CrMnAs (P4/nmm, no. 129) was studied in r²SCAN+rVV10, where its formation enthalpy equals -0.30 eV/atom.
Within r2SCAN, Ba2CuReO6 (Imm2, no. 44) is found to have a theoretical min. direct gap of 0.79 eV.
sodium triborate (C222_1, no. 20) was studied in r²SCAN+rVV10, where its formation enthalpy equals -2.56 eV/atom. Experimentally, Na2B6O10 (phase not stated) has a formation enthalpy of -4580.6 kJ/mol.
Within r2SCAN, K2CoI4 (P2_1/m, no. 11) is found to have a cell volume per atom of 41.6 Å³ per atom.
Within r²SCAN+rVV10, TlEuCl3 (R-3c, no. 167) is found to have a cell volume per atom of 31.5 Å³ per atom.
NaBiMgIrO6 (R3, no. 146) was studied in r2SCAN, where its formation enthalpy equals -1.49 eV/atom.
Within PBE0, K2ThF6 (P-62m, no. 189) is found to have a theoretical min. direct gap of 9.72 eV, a density of 4.84 g/cm3 and a decomposition energy (negative if stable) of -16 meV per atom. In experiments on it, the density is 4910 kg/m³ (hexagonal).
LuYTaVO8 (C2, no. 5) was studied in r2SCAN, where its cell volume per atom equals 11.8 Å³ per atom.
Nb9Se (C2/m, no. 12) (without spin polarization) was studied in r2SCAN, where its formation enthalpy equals -0.14 eV/atom.
BaMgNH (R-3m, no. 166) was studied in r2SCAN, where its theoretical band gap E_g equals 1.55 eV.
BaAg2O4 (Fmmm, no. 69) was studied in r2SCAN, where its formation enthalpy equals -0.99 eV/atom.
Mn2FeTaO6 (P1, no. 1) was studied in r2SCAN, where its density equals 6.64 g/cm3, its decomposition energy (negative if stable) equals 24 meV per atom and its cohesion energy equals 5.91 eV/atom.
Within r2SCAN, Ce2Au2ZnGe (Pmc2_1, no. 26) is found to have a formation enthalpy of -0.79 eV/atom.
FeMoN2 (Cm, no. 8) was studied in r2SCAN, where its net spin moment equals 0.00 μB/atom.
Within r2SCAN, Hf2Ta2O9 (P-1) is found to have a formation enthalpy of -3.37 eV/atom.
Within r2SCAN, LiSr2Fe2N3 (C2/c) is found to have a net spin moment of 0.00 μB/atom.